First-principles data

[r2SCAN+SOC] Mo3Ta3S5NSe6, free-standing 2D crystal, short dopant–dopant distance (remark: doubtful): electron work function = 5.9 eV
[r2SCAN] La5YAg4 (space group P4/mmm), (110) surface, 7.9 Å film: electron work function = 2.9 eV
[LDA] NiCoFe2 (11-20) surface (space group R3m), t_film = 4.9 Å (remark: doubtful: the cells may differ in a second way, such as a distortion that only some of them made, so their differences needn't come from the stated change): electron work function = 4.1 eV
[vdW-DF-C09] AgPd2Mg7 (11-20) surface (space group P3m1), t_film = 9.2 Å: electron work function = 3.1 eV
[HSE06] In2AgNi (010) surface (space group Imm2), t_film = 10.8 Å (remark: doubtful: the cell's symmetry or starting geometry may have kept it from a lower structure): electron work function = 4.2 eV
[r2SCAN] Cd3Ni (111) surface (space group Pm-3m), t_film = 4.7 Å: electron work function = 4.2 eV
[r2SCAN] Ru3V (0001) surface (space group P63/mmc), t_film = 6.3 Å: electron work function = 4.7 eV
[HSE06] MnSi2 (001) surface (space group I4/mmm), t_film = 3.7 Å: electron work function = 4.9 eV
[PBEsol] CuMn4S8 (001) surface (space group F-43m), t_film = 4.6 Å (remark: not the ground state): electron work function = 5.4 eV
[r2SCAN+SOC] Pd2SrSb (100) surface (space group Pnma), t_film = 11.6 Å: electron work function = 4.2 eV
[r2SCAN] AgTiZr, (100)-oriented film, about 9 Å thick, with mercury in place of the outermost silver (remark: doubtful): electron work function = 3.6 eV
[HSE06] WHf3C4 (010) surface (space group C2/m), t_film = 6.4 Å: electron work function = 3.7 eV
[LDA] Cu2PdSc4Mg (11-20) surface (space group R-3m), t_film = 4.7 Å: electron work function = 2.9 eV
[BEEF-vdW] InCuAu2 (100) surface (space group I4/mmm), t_film = 4.2 Å (remark: doubtful): electron work function = 4.5 eV
[v2-sregTM] AlTaB (001) surface (space group Cmcm), t_film = 6.2 Å: electron work function = 4.3 eV
[r2SCAN] AlCo2Zr2 (010) surface (space group Immm), t_film = 7.8 Å: electron work function = 4.2 eV
[BEEF-vdW] Co2GdB2, (101)-oriented film, about 10 Å thick, with platinum in place of the outermost cobalt: electron work function = 5.2 eV
[r2SCAN] Mn2TaSi (110) surface (space group Fm-3m), t_film = 6.2 Å (remark: doubtful): electron work function = 4.6 eV
[mTASK] AlIr2TaSr (100) surface (space group I-4m2), t_film = 8.4 Å: electron work function = 3.0 eV
[PBEsol] BiGaZn (110) surface (space group F-43m), t_film = 4.6 Å (remark: doubtful): electron work function = 4.1 eV
[r2SCAN] VTiN (100) surface (space group P4/nmm), t_film = 4.5 Å: electron work function = 3.4 eV
[HSE06] GaAgPd2, (110)-oriented film, about 8 Å thick, with copper in place of the outermost silver: electron work function = 4.6 eV
[r2SCAN+SOC] WC-type RuB (11-20) surface, t_film = 8.5 Å: electron work function = 4.3 eV
[PBEsol] Pd2Co5Fe (11-20) surface (space group P3m1), t_film = 5.1 Å: electron work function = 4.6 eV
[PBEsol] CaNiO3 (space group I4/mcm), (100) surface, 10.1 Å film (remark: doubtful: the cell isn't fully relaxed): electron work function = 6.0 eV
[HSE06] D03 WTa3 (110) surface, t_film = 6.9 Å: electron work function = 4.9 eV
[PBEsol] Co3Ti2Ge (10-10) surface (space group P63/mmc), t_film = 8.3 Å: electron work function = 4.2 eV
[r2SCAN+rVV10] Si3C (001) surface (space group Cmcm), t_film = 8.3 Å: electron work function = 4.8 eV
[r2SCAN+rVV10] Fe3As (111) surface (space group Pm-3m), t_film = 6.2 Å: electron work function = 4.6 eV
[r2SCAN] ZrHf2Sc8 (001) surface (space group P-1), t_film = 13.7 Å: electron work function = 3.1 eV
[HSE06] PtZrSi2 (001) surface (space group Cmcm), t_film = 5.9 Å: electron work function = 4.2 eV
[LDA] CuAg2 (100) surface (space group P4/nmm), t_film = 9.9 Å: electron work function = 4.6 eV